According to r²SCAN+rVV10, Sn3SbSe6 (space group P21/m) has a net magnetic moment μ of 0.0 μB per atom.
At the DFT (r2SCAN) level, the (100) surface of ScHf3C3N (space group I4mm) shows a surface energy of 1.7 J m-2.
At the r²SCAN+rVV10 level, HgCd3Te4 (space group P-43m) shows an ionisation energy of a hydrogen-like donor of 5.0 meV, an aB* of a hydrogen-like donor of 110.0 Å and a total (electronic + ionic) dielectric constant ε0 for screening of a point charge of 13.2.
According to hybrid DFT (HSE06), CuGa5Se8 (space group C2) has a computed band gap Eg of 1.5 eV.
According to r²SCAN+U, MnSiF6 (space group R-3) (remark: the magnetic order is undecided) has a net magnetic moment μ of 0.0 μB per atom.
At the DFT (r2SCAN) level, Ta18AgGe11 (space group C2) shows a modulus of rigidity (G) of 96 GPa and a Young's modulus E of 249 GPa.
At the DFT (r2SCAN) level, the (314) facet of Ti4MoIr3 (space group I4/mmm) shows an E_vac − EF of 3.9 eV.
According to DFT (r2SCAN), α-YSF has a crystal density of 4.78 g/cm³, a formation energy ΔEcp relative to the most competing phases of -17 meV atom⁻¹ and a crystal binding energy relative to isolated atoms of 6.00 eV/atom. As measured, it has a density of 4.79 g/cm³ (tetragonal PbFCl type, X-ray density).